1. lanthanum iron silicide (LaFe2Si) (space group C2/m): DFT-PBEsol (remark: doubtful: it relaxed to a cell whose proportions differ from the given one's by over 8%) magnetic moment 0.6 μ_B/atom
2. ErFe2Si2 (space group I4/mmm), +1% biaxial strain in the (001) plane: DFT-HSE06 magnetic moment 1.0 μ_B/atom
3. CoPt2Ni intermetallic (space group P2/m): LAK magnetic moment 0.9 μ_B/atom
4. Sc5FePo6 (space group P-31m): WC (remark: not the ground state) magnetic moment 0.3 μ_B/atom